DFT results

According to revTPSS, AgFe2Se2 [I4/mmm] has an atomic volume of 16.8 Å³ per atom.